{"compound": "MnCo2Sn", "space_group": "#225", "system": "Cr_{Sn}, 1 in 8", "method": "BEEF-vdW", "remark": "doubtful: it includes the strain energy of another functional's geometry", "energy of substitution [eV]": 0.83}
{"compound": "Hf2SnSSe5", "space_group": "#156", "system": "V_{Se}⁰ (site 3 of 5), 36-atom cell", "method": "LDA", "calculated energy gap between occupied and unoccupied states [eV]": 0.198}
{"compound": "MgSc2Ir", "space_group": "P4/mmm", "system": "(110) surface, 4.4 Å film", "method": "HSE03", "calculated E_g [eV]": 0.00}
{"compound": "Li2AcBS4", "space_group": "I-42m", "system": "(100) surface, 15.8 Å film", "method": "r²SCAN", "surface formation energy [J/m2]": 0.76}
{"compound": "Sr2Pd2Zn3", "space_group": "C2/m", "method": "r²SCAN", "V/N [Å³/atom]": 21.8}
{"compound": "FePd2Zn", "space_group": "#123", "system": "(110) surface, 5.9 Å film", "method": "r²SCAN", "net magnetization [μB/atom]": 0.91}
{"compound": "YScGe2", "space_group": "#26", "system": "(010) surface, 11.1 Å film", "method": "r²SCAN", "surface formation energy [J/m2]": 1.54}
{"compound": "ScIn3GaN5", "space_group": "#160", "system": "(11-20) surface, 3.4 Å film", "method": "rMS-RPBEl", "IP [eV]": 4.58}